Computed values

| Formula | Space group | System | Functional | Average outward movement of the atoms coordinating the defect site [Å] | max. displacement of host atoms [Å] |
|---|---|---|---|---|---|
| MgPbSnSe₃ | P3m1 | neutral magnesium-on-tin antisite defect, periodic cell with 54 atoms | DFT (r2SCAN) | -0.174 | 0.189 |